1. Cu(NO3)2·6H2O [P-1]: r²SCAN+U+rVV10 average Bader volume per N atom 5.5 Å3, average Bader volume per H atom 1.7 Å3, average Bader volume per Cu atom 9.1 Å3, average Bader volume per O atom 15.1 Å3
2. tungstia [Pnma]: DFT-r2SCAN average Bader volume per W atom 8.6 Å3, average Bader volume per O atom 14.3 Å3
3. BiNaO2 [P2/c]: DFT-r2SCAN average Bader volume per Na atom 8.7 Å3, average Bader volume per Bi atom 20.7 Å3, average Bader volume per O atom 16.5 Å3
4. La2SbTe [P4/mmm]: r²SCAN+rVV10 average Bader volume per La atom 24.6 Å3, average Bader volume per Sb atom 44.9 Å3, average Bader volume per Te atom 42.7 Å3
5. ordered La2AsTe0.5S0.5 [Imma]: r²SCAN+rVV10 average Bader volume per La atom 23.4 Å3, average Bader volume per As atom 35.1 Å3, average Bader volume per Te atom 40.3 Å3, average Bader volume per S atom 31.9 Å3
6. Tl2AgVSe4 [Fddd]: r²SCAN+rVV10 average Bader volume per Tl atom 30.5 Å3, average Bader volume per Ag atom 21.8 Å3, average Bader volume per V atom 10.4 Å3, average Bader volume per Se atom 31.6 Å3
7. Co4Ir [Imma]: DFT-r2SCAN average Bader volume per Co atom 10.3 Å3, average Bader volume per Ir atom 17.1 Å3
8. Ti6CBi [R-3m]: DFT-r2SCAN average Bader volume per Ti atom 15.0 Å3, average Bader volume per C atom 14.6 Å3, average Bader volume per Bi atom 29.8 Å3
9. LaNb6Sn5 [R-3m]: DFT-r2SCAN average Bader volume per La atom 21.9 Å3, average Bader volume per Nb atom 18.0 Å3, average Bader volume per Sn atom 25.5 Å3
10. CuKNaO10Si4 [P-1]: r²SCAN+U average Bader volume per K atom 19.6 Å3, average Bader volume per Na atom 9.2 Å3, average Bader volume per Cu atom 11.3 Å3, average Bader volume per Si atom 2.8 Å3, average Bader volume per O atom 17.2 Å3
11. FeB-type NdPt: DFT-r2SCAN average Bader volume per Nd atom 19.8 Å3, average Bader volume per Pt atom 28.3 Å3
12. Bi2GeS4 [Pnma]: r²SCAN+rVV10 average Bader volume per Bi atom 22.4 Å3, average Bader volume per Ge atom 19.9 Å3, average Bader volume per S atom 26.8 Å3
13. Al3CuPt4Y2 [P-4m2]: DFT-r2SCAN average Bader volume per Y atom 15.2 Å3, average Bader volume per Pt atom 28.5 Å3, average Bader volume per Cu atom 13.9 Å3, average Bader volume per Al atom 6.9 Å3
14. I4NaSrTl [Imma]: r²SCAN+rVV10 average Bader volume per Na atom 11.0 Å3, average Bader volume per Tl atom 32.6 Å3, average Bader volume per Sr atom 21.0 Å3, average Bader volume per I atom 56.0 Å3
15. BGa2Ru2Y [P4/mmm]: DFT-r2SCAN average Bader volume per Y atom 15.6 Å3, average Bader volume per Ru atom 17.8 Å3, average Bader volume per Ga atom 16.7 Å3, average Bader volume per B atom 9.1 Å3
16. AgOZr3 [Cmcm]: DFT-r2SCAN average Bader volume per Zr atom 17.1 Å3, average Bader volume per Ag atom 26.1 Å3, average Bader volume per O atom 10.6 Å3